Computed values

* Si: silicon with 1 C and 3 O added, and 1 Si removed, structure 5d5290: PBEsol total energy change from the initial state 0.03 eV